Task: estimate the r2SCAN on HSE06 geometries result for Sn on Si's site next to interstitial Fe in diamond cubic Si in Fd-3m (charge +1, spin 3/2, about C2v symmetry, nucleus: Si with 4 Si at 2.35 to 2.36 Å, 4.55 Å from the atom with the most spin, mean of 2 alike) (remark: the isotropic part lacks core polarization).
Answer: isotropic ²⁹Si hyperfine parameter A_iso -3.44 MHz and axial spin-dipolar term b of the ²⁹Si A-tensor (A∥ = a_iso + 2b) -0.38 MHz